First-principles data

Q: What does rev-vdW-DF2 give for atomic N adsorbed on Ir(111) precovered with 5.8 N per nm² (1.03 nm² cell) (remark: this method missed its lab check on clean surfaces)?
A: The formation energy referenced to gas-phase NH3 and H2 is 1.41 eV and the ΔE_ads relative to the clean surface (positive = weaker adsorption) is 0.92 eV.

Q: What does ωB97M-V/SMD//B3LYP-D4 give for the aqueous oxidation of the Ge-Ge bond of GeH(OH)2-GeH3 (a cluster model of germanium) by H2O2 with F⁻ (3 further explicit waters, etchant at 1 mol/L, its parts already together, multistep oxidation) (remark: this method missed its lab check)?
A: The reactant-complex free energy at 25 °C, referenced to the free reactants is 17.4 kJ/mol, the Gibbs free energy of the first transition state (Ge-O bond formation and 2 H transfers) relative to the separated reactants at 25 °C is 70.6 kJ/mol, the G_rel of the intermediate (adduct, 25 °C, separated reactants as reference) is 55.0 kJ/mol, the ΔG‡ of TS2 for Ge–O formation with Ge–Ge cleavage, O–O cleavage and H transfer at 25 °C, measured from the separated reactants is 128.4 kJ/mol and the Gibbs free energy change from the separated reactants to the product complex at 25 °C is -370.1 kJ/mol.

Task: estimate the optB86b-vdW on r²SCAN geometries result for the point defect Ti_Al in NbAl3 (space group No. 139) (the lowest of the inequivalent sites) (remark: not checked against measurements).
Answer: heat of solution of titanium (references: bulk Ti and bulk Al) 0.50 eV

Task: estimate the r²SCAN+rVV10 result for a C atom (in C12H33HfN4; bonded to 3 H and C; one of 4 alike) of reacted Hf(NEtMe)4 (turned into C12H33HfN4 (with H from the slab, on O)) on amorphous HfO2 surface at a coverage of 6.7 OH per nm² (coverage 0.42 per nm²) (remark: one small patch, and a learned potential made the glass; other products may be lower).
Answer: bond length d(C-H) 1.09 Å, d(C–C) 1.53 Å and height above the topmost non-hydrogen atom of the adsorbate-free surface 3.5 Å

Q: What does HSE06 on r²SCAN geometries give for an O atom (bonded to 2 In and 1 Ga; 3.13 Å from the defect) at an O vacancy (charge 0; the missing O was bonded to 2 In, 1 Ga and 1 Zn; nearest metals Zn at 1.7 Å, Ga at 1.7 Å, In at 2.4 Å, In at 2.4 Å and Ga at 3.3 Å) in amorphous In-Ga-Zn oxide (In:Ga:Zn = 4:1:1) (remark: such values missed their lab check; a learned potential made the glass)?
A: The ¹⁷O quadrupolar coupling constant C_Q is 5.85 MHz.

Task: estimate the r²SCAN+rVV10 on r²SCAN geometries result for the recoil ejection of N from the surface of (100) surface of TiN, initially bare, with 8.4 oxygen atoms added per square nanometer (kick along the outward normal to the N atom, which has 3 N-Ti bonds to the surface and lies 2.26 Å below the highest atom, 0.71 nm² cell at 0 K) (remark: not checked against measurements).
Answer: neutral N removal energy at frozen geometry 7.58 eV

Task: estimate the RPBE ΔSCF on r²SCAN+rVV10 geometries result for a C atom (bonded to H, 2 C and Pt, and to Co of the surface; one of 2 alike) of intact adsorbed Pt(MeCp)Me3 on bare Co(0001) (coverage 1.19 per nm²) (remark: its lab check passed, but had no case like this; at best metastable, as a reacted form is lower).
Answer: BE(C 1s) relative to the Fermi edge with single-line experimental calibration 284.54 eV

Task: estimate the HSE06 result for the point defect Ni_B in c-BN (charge -1, spin 1, about Cs symmetry, nucleus: N with 3 B at 1.49 to 1.51 Å and 1 Ni at 1.81 Å, 1.81 Å from the atom with the most spin).
Answer: principal component of A(¹⁴N) with the smallest absolute value 1.22 MHz, ¹⁴N HFC principal value A_ii (second largest in magnitude) 1.94 MHz, largest-magnitude principal value of the ¹⁴N hyperfine tensor 9.98 MHz and core-polarization contribution to the ¹⁴N isotropic hyperfine coupling constant -2.51 MHz

Q: What does r²SCAN with a full core hole give for an O atom (of a hydroxyl; neighbours In at 2.18 Å (which has 5 O), In at 2.18 Å (6 O), In at 2.39 Å (6 O); H at 0.976 Å; 0.98 Å from the defect) at interstitial H (charge +1; as a hydroxyl; nearest metals In at 2.5 Å, In at 2.6 Å, In at 2.7 Å, Ga at 2.8 Å and Ga at 2.8 Å) in amorphous ternary oxide containing indium and gallium in a mole ratio of 1 to 1 (1 eV broadening, energy scale calibrated to ZnO's measured peak) (remark: such values missed their lab check; a learned potential made the glass; includes a lasting rearrangement of the glass)?
A: The E_onset (O K-edge, σ = 0.25 Mb) is 533.61 eV, the O K-edge XAS centroid (528–548 eV) is 539.24 eV, the position of the 1st of 2 absorption peaks at the O K edge is 535.8 eV and the energy position of oxygen K-edge XANES peak 2 of 2 is 539.5 eV.

Task: estimate the G0W0@ωB97X-D3(BJ)//ωB97X-D3(BJ) result for gaseous YH(OEt)2 (name: diethoxohydridoyttrium) (remark: not checked against measurements).
Answer: E_B of occupied level 1 (numbered from the HOMO, degenerate levels grouped) 8.9 eV, E_B of occupied level 2 (numbered from the HOMO, degenerate levels grouped) 10.1 eV, E_B of occupied level 3 (numbered from the HOMO, degenerate levels grouped) 10.4 eV, E_B of occupied level 4 (numbered from the HOMO, degenerate levels grouped) 13.2 eV, E_B of occupied level 5 (numbered from the HOMO, degenerate levels grouped) 13.5 eV and E_B of occupied level 6 (numbered from the HOMO, degenerate levels grouped) 14.1 eV

Task: estimate the LDA on r²SCAN+rVV10 geometries result for an isolated slab with 8 metal-atom layers built from bulk ferroelectric Pca21 Hf0.5Zr0.5O2 in the (011) orientation (polar axis c, Hf and Zr in alternate planes, 1×2 cell, with 3 × (OH⁻ added on the positive face and H⁺ added on the negative face) per 75 Å² cell) (remark: not checked against measurements; includes the effect of the field from its faces' net charge; it may have no barrier to the lower form; only metastable).
Answer: surface excess energy per unit area relative to the parent crystal and gaseous H2O at 0 K, averaged over both sides 1.008 J/m² and ΔE vs. bulk m-phase (P21/c) and free H2O at 0 K 338.0 meV per cation

Q: What does optB88-vdW//rev-vdW-DF2 give for the reaction Si2H6* → 2 SiH3* on Ni-terminated δ-Ni2Si(100) (axes b < a < c) precovered with 2.9 CH2CHCH2 per nm² (1.05 nm² cell) (remark: the same calculation in rev-vdW-DF2 missed its lab check on clean surfaces' barriers; the layer rearranges into a higher form than its reference, and a lower one may exist; it may split as it lands; only an estimate, as no saddle converged)?
A: The E_a from the adsorbed reactant is 0.78 eV.